Calculated properties

[DFT-HSE06] Si(001)–SiO2 interface model 2, O atom (bonded to 2 Si at 1.62 to 1.64 Å with an angle of 145°; 4.3 Å from the defect's centre; 0.9 Å into the amorphous SiO2 from the interface) at an O vacancy (charge 0; 0.9 Å into the Si from the interface) in a stack (remark: one small model of the interface): IAO atomic charge of oxygen in the electronic ground state = -0.91 e